Calculated properties

## BiDyNdO4Br (P4mm), carriers: electrons, per-atom: 0.05
DFT (r2SCAN) results
superconducting critical temperature Tc with 0.05 added electrons per atom in r2SCAN: 3.1 K
superconducting Tc from an anisotropic r2SCAN calculation with 0.05 extra electrons/atom: 3.1 K
e-ph coupling parameter for 0.05 excess electrons per atom using the r²SCAN functional: 0.62
r2SCAN logarithmically averaged phonon energy ħω_log with 0.05 added electrons per atom: 13.4 meV

## TaCdCaN3 (Cc), carriers: electrons, per-atom: 0.05
DFT (r2SCAN) results
superconducting critical temperature Tc with 0.05 added electrons per atom in r2SCAN: 1.9 K
superconducting Tc from an anisotropic r2SCAN calculation with 0.05 extra electrons/atom: 1.7 K
e-ph coupling parameter for 0.05 excess electrons per atom using the r²SCAN functional: 0.55
r2SCAN logarithmically averaged phonon energy ħω_log with 0.05 added electrons per atom: 12.4 meV